aqueous [MnCl2(H2O)4], octahedral, sextet by ωB97M-V/SMD//B3LYP-D4 with no outer waters → lowest Mn–Cl Wiberg bond index 0.26, largest WBI among the Mn–Cl bonds 0.27, WBI for the Mn–O_water bond 0.13